Calculated properties

[r2SCAN+rVV10 shifted to the HSE06 gap] Tl2TeCl6 in Fm-3m: onset of direct absorption at 10 per μm = 3.47 eV, direct absorption at 589 nm = 0.00 per μm, efficiency of an ideal solar cell 0.5 μm thick by direct absorption = 1.8 %
[r2SCAN] Mg4Pd15Sn in P4/mmm: states at Fermi level with spin-orbit coupling = 0.81 per eV per atom
[r2SCAN+rVV10] AgMg2GaTe4 in I-42m: bulk modulus = 43 GPa
[r2SCAN] Mn2CuGa4 in I4/mmm: quadrupole coupling size (Cu) = 2.25 MHz, highest NQR line (Cu) = 1.13 MHz, field gradient Vzz (Ga) = 8.72 ×10²¹ V/m², field gradient's asymmetry (Ga) = 0.80, quadrupole coupling size (Ga) = 36.0 MHz, highest NQR line (Ga) = 19.9 MHz
[r2SCAN+U] Fr2CoSiO4 in Cmc21: net magnetic moment = 0.00 μB/atom
[r2SCAN+rVV10] RhPdBi6 in C2/m: mean Bader charge (Rh) = -0.58 e, mean Bader charge (Pd) = -0.52 e, mean Bader charge (Bi) = 0.18 e
[r2SCAN] La4RhAg in C2/c: magnetisation = 0.018 T, spin polarisation at Fermi level = -1 %
[r2SCAN] La2Zn3Si6 in Cmcm: shear modulus = 58.4 GPa, Young's modulus = 142 GPa, Poisson ratio = 0.22, density = 5.03 g/cm³, hydrostatic bulk modulus = 83.0 GPa, universal anisotropy index = 0.16